Computed values

[DFT-LDA] TaTiC in Pmmn (remark: doubtful: it includes the strain energy of another functional's geometry): enthalpy of formation = -0.6 eV per atom
[SCAN+rVV10] Ag2CuPS4 in I-4: enthalpy of formation = -0.3 eV per atom